* wurtzite AlN with In on 50% of the cation sites, stress-free, one quasi-random Al24In24N48 cell, lowest unconstrained path found for polarization reversal in 48 formula units: LDA (remark: not checked against measurements) transition-state energy for polarization switching, relative to the initial polar state 95.7 meV per formula unit
* polar orthorhombic (Pca21) HfO2 with Ta on 12.5% of the cation sites and N on 6.25% of the anion sites, stress-free, one quasi-random Hf28Ta4O60N4 cell, uniform polarization reversal with the polar and spacer layers swapping roles: r²SCAN (remark: not checked against measurements) transition-state energy for polarization switching, relative to the initial polar state 67.4 meV per formula unit, end-point energy difference of the switching path (final minus initial) at fixed dopant arrangement 37.9 meV per formula unit, half of the polarisation reversal 2P_s along the c-axis 54.1 μC cm⁻²
* Hf0.5Zr0.5O2:Si (Pca2₁, Si on 6.25% of cation sites), film orientation (001), -3% biaxial strain, single quasi-random Hf15Zr15Si2O64 supercell, lowest unconstrained path located for switching 32 formula units: LDA (remark: not checked against measurements) transition-state energy for polarization switching, relative to the initial polar state 19.3 meV per formula unit
* polar orthorhombic (Pca21) Hf0.5Zr0.5O2 with Y on 6.25% of the cation sites and compensating vacancies on 1.56% of the O sites, (001) film with ε_xx = ε_yy = +1% in the film plane, one Hf15Zr15Y2O63 SQS supercell, homogeneous reversal via space group Pbcm, O atoms traversing the cation planes: LDA (remark: not checked against measurements) transition-state energy for polarization switching, relative to the initial polar state 146.7 meV per formula unit, end-point energy difference of the switching path (final minus initial) at fixed dopant arrangement 3.3 meV per formula unit, half of the polarisation reversal 2P_s along the c-axis 66.7 μC cm⁻²
* wz-ZnO:Na,Sc with 4.17% Na and 4.17% Sc as percentages of all cation sites, no applied stress, one quasirandom Zn44Na2Sc2O48 supercell, single-domain homogeneous reversal by way of the h-BN-type structure: GGA-PBEsol (remark: not checked against measurements) transition-state energy for polarization switching, relative to the initial polar state 94.0 meV per formula unit, end-point energy difference of the switching path (final minus initial) at fixed dopant arrangement 3.1 meV per formula unit, half of the polarisation reversal 2P_s along the c-axis 83.3 μC cm⁻²
* ZrO2:Ce (Pca2₁, Ce on 6.25% of cation sites), (001) film with ε_xx = ε_yy = -1% in the film plane, one Zr30Ce2O64 SQS supercell, homogeneous reversal via space group Pbcm, O atoms traversing the cation planes: HSE06 on r²SCAN+rVV10 geometries (remark: not checked against measurements) transition-state energy for polarization switching, relative to the initial polar state 159.2 meV per formula unit
* ZrO2:Ti (Pca2₁, Ti on 6.25% of cation sites), (001) film with ε_xx = ε_yy = -1% in the film plane, one Zr30Ti2O64 SQS supercell, all polar units switched together via the tetragonal phase: LDA (remark: not checked against measurements) transition-state energy for polarization switching, relative to the initial polar state 40.4 meV per formula unit, end-point energy difference of the switching path (final minus initial) at fixed dopant arrangement 2.6 meV per formula unit, half of the polarisation reversal 2P_s along the c-axis 60.1 μC cm⁻²
* ZrO2:Te (Pca2₁, Te on 6.25% of cation sites), no applied stress, one quasirandom Zr30Te2O64 supercell, lowest-energy route found for polarity inversion of 32 f.u., path unconstrained: r²SCAN (remark: not checked against measurements) transition-state energy for polarization switching, relative to the initial polar state 52.4 meV per formula unit